DFT results

compound	case	method	remark	result
one F atom replacing one O atom in amorphous Ga-Zn oxide (Ga:Zn atomic ratio 1:2)	charge +1, as a fluoride ion, with F bonded to Zn at 2.14 Å, Zn at 2.16 Å, Zn at 2.17 Å, Zn at 2.24 Å	DFT (r2SCAN)	a learned potential made the glass	highest defect-mode frequency in the harmonic, fixed-host approximation 293 cm^-1; Bader charge on that F atom -0.81 e
one F atom replacing one O atom in amorphous In-Zn oxide (In:Zn atomic ratio 2:1)	net charge +1, twofold-coordinated fluoride, F–In distances 2.08 and 2.25 Å	DFT (r2SCAN)	a learned potential made the glass	highest defect-mode frequency in the harmonic, fixed-host approximation 444 cm^-1; Bader charge on that F atom -0.80 e
Cl on O's site in amorphous In-Ga-Zn oxide (In:Ga:Zn = 1:4:1)	charge -1, as a chloride ion, with two electrons trapped near it, with Cl bonded to Zn at 2.32 Å, In at 2.51 Å, Ga at 2.53 Å	DFT (r2SCAN)	a learned potential made the glass	highest defect-mode frequency in the harmonic, fixed-host approximation 280 cm^-1; Bader charge on that Cl atom -0.64 e
F_O in low-density a-InGaZnO₄ (4.75 g/cm³)	charge -1, as a fluoride ion, with two electrons trapped near it, with F bonded to Ga at 1.84 Å, In at 2.22 Å	DFT (r2SCAN)	a learned potential made the glass; in a larger cell the conduction band may take its electrons	highest defect-mode frequency in the harmonic, fixed-host approximation 511 cm^-1; Bader charge on that F atom -0.79 e
F on O's site in amorphous In-Zn oxide (In:Zn = 1:2)	charge -1, as a fluoride ion, with two electrons trapped near it, with F bonded to Zn at 2.03 Å, In at 2.24 Å, In at 2.40 Å	DFT (r2SCAN)	a learned potential made the glass; in a larger cell the conduction band may take its electrons	highest defect-mode frequency in the harmonic, fixed-host approximation 367 cm^-1; Bader charge on that F atom -0.81 e
interstitial Cl in amorphous In-Ga oxide (In:Ga = 3:1)	charge -1, as a chloride ion, with Cl bonded to In at 2.56 Å, In at 2.63 Å	DFT (r2SCAN)	a learned potential made the glass	highest defect-mode frequency in the harmonic, fixed-host approximation 273 cm^-1; Bader charge on that Cl atom -0.68 e
a-In₂O₃ with interstitial F	net charge -1, twofold-coordinated fluoride, F–In distances 2.21 and 2.34 Å	DFT (r2SCAN)	a learned potential made the glass	highest defect-mode frequency in the harmonic, fixed-host approximation 329 cm^-1; Bader charge on that F atom -0.81 e
one F atom replacing one O atom in amorphous In-Ga oxide (In:Ga atomic ratio 1:1)	net charge +1, twofold-coordinated fluoride, F–Ga distances 1.93 and 2.02 Å	DFT (r2SCAN)	a learned potential made the glass	highest defect-mode frequency in the harmonic, fixed-host approximation 418 cm^-1; Bader charge on that F atom -0.80 e
absorbed moisture (a single H2O, molecular or as two -OH groups) in amorphous indium-gallium-zinc oxide with a metal atom ratio of 1:1:2	charge 0, as two hydroxyls, with O bonded to Ga at 1.88 Å, In at 2.18 Å, and O bonded to Zn at 1.99 Å, Ga at 2.06 Å, Zn at 2.09 Å	DFT (r2SCAN)	a learned potential made the glass	highest defect-mode frequency in the harmonic, fixed-host approximation 3312 cm^-1; average partial charge of that oxygen from Bader analysis -1.30 e
fluorine-on-oxygen substitutional defect in amorphous indium-gallium-zinc oxide (In:Ga:Zn molar ratio of 2:3:1)	charge state +1, F⁻ ion bound to Ga (1.98 Å), In (2.28 Å) and In (2.56 Å)	DFT (r2SCAN)	a learned potential made the glass	highest defect-mode frequency in the harmonic, fixed-host approximation 350 cm^-1; Bader charge on that F atom -0.81 e
F at an interstitial site in amorphous In-Ga-Zn oxide (In:Ga:Zn = 2:1:2 at. ratio)	charge state -1, F⁻ ion bound to Ga (1.95 Å), Zn (1.95 Å) and Zn (2.25 Å)	DFT (r2SCAN)	a learned potential made the glass	highest defect-mode frequency in the harmonic, fixed-host approximation 471 cm^-1; Bader charge on that F atom -0.79 e
one added water molecule (whole or as two hydroxyls) in amorphous In-Zn oxide (In:Zn = 1:5)	charge 0, as two hydroxyls, with O bonded to Zn at 1.97 Å, Zn at 2.07 Å, Zn at 2.10 Å, and O bonded to Zn at 1.94 Å, Zn at 2.01 Å, In at 2.21 Å	DFT (r2SCAN)	a learned potential made the glass	highest defect-mode frequency in the harmonic, fixed-host approximation 3270 cm^-1; average partial charge of that oxygen from Bader analysis -1.29 e